amorphous InGaZnO_x (In/Ga/Zn molar ratio 1/3/6), O atom (bonded to 1 Ga and 2 Zn at 1.83 to 1.99 Å), quenched, defect-free, sample ID 8; HSE06 on r2SCAN geometries (remark: such values missed their lab check; a learned potential made the glass); ¹⁷O quadrupole coupling C_Q (eQV_zz/h) 4.23 MHz
amorphous InGaZnO_x (In/Ga/Zn molar ratio 1/4/1), O atom (bonded to 3 Ga and 1 Zn; to 3 Ga without the defect; 3.04 Å from the defect) at interstitial H (charge -1; as H on metal; nearest metals Ga at 1.5 Å, Ga at 2.6 Å, Ga at 2.6 Å, In at 2.9 Å and Zn at 3.2 Å); LAK on r2SCAN geometries (remark: such values missed their lab check; a learned potential made the glass; usually not the lowest form at this charge; includes a lasting rearrangement of the glass); ¹⁷O quadrupole coupling C_Q (eQV_zz/h) 4.26 MHz
amorphous In-Ga mixed oxide with a molar In-to-Ga ratio of 2:1, O atom (bonded to 2 In and 1 Ga at 1.86 to 2.23 Å), quenched, defect-free, sample ID 6; r²SCAN (remark: such values missed their lab check; a learned potential made the glass); ¹⁷O quadrupole coupling C_Q (eQV_zz/h) 5.53 MHz; η_Q 0.20
amorphous In-Zn oxide (In:Zn = 2:1), O atom (bonded to 4 In; 3.49 Å from the defect) at interstitial H (charge -1; as a hydroxyl; nearest metals Zn at 2.4 Å, In at 2.6 Å, In at 2.7 Å, Zn at 2.8 Å and In at 2.9 Å); HSE06 on r2SCAN geometries (remark: such values missed their lab check; a learned potential made the glass; it may ionize in a larger cell; metals trap two of the electrons, and in HSE06 such forms are almost never as stable as charge +1; includes a lasting rearrangement of the glass); ¹⁷O quadrupole coupling C_Q (eQV_zz/h) -2.68 MHz
amorphous In-Ga-Zn oxide (In:Ga:Zn = 2:1:3), O atom (bonded to 1 In, 1 Ga and 1 Zn; to 1 In, 1 Ga and 2 Zn without the defect; 2.63 Å from the defect) at an O vacancy holding one H (charge +1; as H on metal; the missing O was bonded to 2 In, 1 Ga and 1 Zn; nearest metals Ga at 1.7 Å, In at 2.2 Å, In at 2.5 Å, Zn at 2.5 Å and Ga at 3.2 Å); r²SCAN (remark: such values missed their lab check; a learned potential made the glass); ¹⁷O quadrupole coupling C_Q (eQV_zz/h) 5.14 MHz; η_Q 0.41